First-principles data

a-InGaZnO4 (cooling rate 3 K/ps), Zn atom (neighbours O at 1.90, 1.98 and 2.04 Å; H at 1.74 Å; nearest metal Ga at 2.85 Å; 1.74 Å from the defect) at an O vacancy holding one H (charge +1; as H on metal; the missing O was bonded to 2 In and 1 Zn; nearest metals Zn at 1.8 Å, In at 2.1 Å, In at 2.1 Å, Ga at 3.3 Å and Zn at 3.5 Å) | r²SCAN ΔSCF (remark: not checked against measurements; a learned potential made the glass; without the cell's charged background, about 0.2 eV higher per unit of positive charge) | core-level Zn 2p binding-energy shift (relative to its element's mean in the defect-free film) 0.70 eV